crystal	case	theory	remark	SD of the initial-state As 3d CLS over atomic sites [eV]
HfO2/Ga-terminated GaAs(001)	mean line of the regular As atoms inside the GaAs in a stack	PBEsol on HSE06 geometries	one small model of the interface	0.03
Al2O3/As-terminated GaAs(001)	mean line of the regular As atoms inside the GaAs in a stack	PBEsol on HSE06 geometries	one small model of the interface	0.05